formula, space group, system, theory, remark, r2SCAN E_act for H₂_ads dissociation [eV], "adsorption energy ΔE_ads of H₂ dissociated into neighboring fragments, calculated with r2SCAN [eV]", transition-state (TS) energy for H₂ splitting at the r2SCAN level [eV]
TiBe12, I4/mmm, (101) surface, r²SCAN, "on the first side of (101), next to Be and Ti", 0.27, -1.48, -0.24